When InCoSc2 [#123] (-1% biaxial strain in the (100) plane) is calculated with HISS, the DOS near E_F (about ±0.2 eV) is 0.321 states/eV per atom, the spin polarization P close to the Fermi level is 7.19 %, the largest local spin magnetic moment μ_spin is 1.846 μB, the strain-induced change in total energy is 1.117 meV atom⁻¹ and the half-trace of the in-plane stress tensor (compression negative) is -1.072 GPa.